Calculated properties

formula, system, functional, remark, bond length d(C-F) [angstrom], C–C(surface) bond distance [angstrom], adsorbate–substrate bond distance d(C–Si) [angstrom], height above the topmost non-hydrogen atom of the adsorbate-free surface [angstrom]
Si(111) surface with each topmost Si atom capped by one CH₃, "C atom (in CF2; bonded to 2 F, and to C and Si of the surface) of reacted CF2 (turned into C2H3F2 (with CH3 from the slab, on Si)), adsorbed at an areal density of 0.87/nm²", r²SCAN+rVV10, other products may be lower, 1.39, 1.49, 1.97, 0.0